crystal; symmetry; functional; bulk modulus [GPa]
Y4MgAu5; P4/mmm; DFT (r2SCAN); 91
Co3CuGa4; P4/mmm; DFT (r2SCAN); 165
SrMg3In2; C2/m; DFT (r2SCAN); 37
O-phase AlNbTi2; -; DFT (r2SCAN); 134
cubic ClCu6InO8; #225; DFT (r2SCAN); 165
tetragonal barium magnesium silver silicide (BaMg2AgSi); #107; DFT (r2SCAN); 46
monoclinic bismuth magnesium vanadium oxide (BiMgVO5); #14; DFT (r2SCAN); 79
tetragonal ordered Ta1.5Nb0.5W; #123; DFT (r2SCAN); 226
tetragonal AgAlSiTe4; #82; r²SCAN+rVV10; 35
tetragonal FeO6RhTe; #102; r²SCAN+U; 218
tetragonal TiTa5Ir2 intermetallic; #115; DFT (r2SCAN); 247
tetragonal AlBS4Zn; #82; DFT (r2SCAN); 69
YPd6Ga; P4/mmm; DFT (r2SCAN); 153
tetragonal potassium aluminum fluoride (KAlF4); #123; DFT (r2SCAN); 67
tetragonal Zr4TaGa3 intermetallic; #140; DFT (r2SCAN); 126
cubic NbWCr2 intermetallic; #225; DFT (r2SCAN); 239